r2SCAN run on Cd3CaO2S2 (space group Pmm2) (remark: doubtful: the cell and its end members may not have kept one structure) finished: ΔH_mix relative to Ca2OS (Pmmn) and Cd2OS (Pmmn) = -34.32 meV/atom
HSE06 run on TiRuGe (space group Pnma) finished: D(E) averaged from about 0.4 eV below to about 0.4 eV above E_F = 0.192 states/eV per atom
TPSSh run on ThOI2 (space group R3m), neutral vacant O site, 28-atom host supercell finished: calculated largest energy gap near the Fermi level = 1.419 eV, calculated energy gap between occupied and unoccupied states = 0.992 eV
AM05 run on Pt5Ti (space group Cmmm), (100)-oriented surface, t_film = 3.9 Å (remark: doubtful: it includes the strain energy of another functional's geometry) finished: surface energy = 2.55 J m-2
N12 run on Ga2Au8Mg (space group P-1), neutral Ga on the Au site (site 4 of 4), supercell size: 33 atoms, reference: pure elements (remark: doubtful: it includes the strain energy of another functional's geometry) finished: defect formation enthalpy ΔH_f = 0.10 eV
BLYP+D3 run on BaSr3Sb2O (space group I4mm), (100) surface, 7.4 Å film finished: work function Φ = 1.85 eV
r2SCAN run on TaHfSSe3 (space group P3m1), neutral Ta on the Hf site, supercell size: 24 atoms, reference: pure elements (remark: doubtful: it includes the strain energy of another functional's geometry) finished: defect formation enthalpy ΔH_f = 1.76 eV
r2SCAN run on In3NiRh2Y3 (space group P-62m), (10-10)-oriented surface, t_film = 6.4 Å finished: D(E) averaged from about 0.2 eV below to about 0.2 eV above E_F = 0.626 states/eV per atom
HSE06 run on Mn5Ge3 (space group Im-3m) (remark: doubtful: it includes the strain energy of another functional's geometry) finished: ΔE_f = 0.59 eV atom⁻¹
r2SCAN run on HfMnSb2 (space group P-3m1), (10-10)-oriented surface, t_film = 3.4 Å (remark: doubtful: it includes the strain energy of another functional's geometry) finished: surface energy = 0.96 J m-2
r²SCAN+rVV10 run on scheelite-type VScO4, Cd substitutional on vanadium, 1 out of 4 finished: total magnetic moment per cell = 1 Bohr magnetons, maximum spin magnetic moment on a single atom = 0.714 Bohr magnetons
r²SCAN+D3(BJ)-ATM run on Zr3N (space group R-3c) finished: atomic volume = 18.1 Å³/atom
SOGGA run on InPtMg2Sr (space group I4mm), (100)-oriented surface, t_film = 6.6 Å (remark: doubtful: it includes the strain energy of another functional's geometry) finished: surface energy = 0.89 J m-2
PBEsol run on CuAuLa2 (space group Pmn21), (100)-oriented surface, t_film = 9.3 Å finished: work function Φ = 3.20 eV
rev-vdW-DF2 run on L21 AlCu2Ti, Ta substitutional on Cu, 1 out of 16 (remark: doubtful: it includes the strain energy of another functional's geometry) finished: substitution energy = 1.49 eV
r²SCAN+rVV10 run on Sn4As3S (space group Cmmm), Fe substitutional on Sn (next to 5 As and 1 S), 1 out of 16 finished: D(E) averaged from about 0.4 eV below to about 0.4 eV above E_F = 0.377 states/eV per atom, spin polarization around the Fermi energy = -3.46 %, total magnetic moment per cell = 3.108 Bohr magnetons, maximum spin magnetic moment on a single atom = 3.256 Bohr magnetons